r2SCAN meta-GGA gives zinc-blende ZnS (space group F-43m, cubic) (uniaxially strained by +2% along [110], zero transverse strain) a theoretical minimum direct energy gap of 2.579 eV. As measured, unstrained ZnS (cubic, F-43m) has a band gap of 3.68 eV (298 K).